DFT results

formula & system & functional & isotropic ¹⁴N hyperfine coupling a [MHz] & axial ¹⁴N hyperfine coupling b (A∥ = a + 2b) [MHz] & quadrupole coupling eQVzz/h of ¹⁴N [MHz] & field-gradient asymmetry η & net spin on the atom (in its Voronoi cell) [electrons] & net p spin on the atom (in its PAW sphere) [electrons] \\
\hline
aluminium nitride (AlN) & sulfur–hafnium complex (SN–HfAl), charge +1, spin 1/2, about Cs symmetry, nucleus: N with 3 Al at 1.86 to 1.88 Å and 1 Hf at 2.11 Å, 2.11 Å from the atom with the most spin & hybrid DFT (HSE06) & -1.17 & 2.16 & -0.68 & 0.46 & 0.053 & 0.014 \\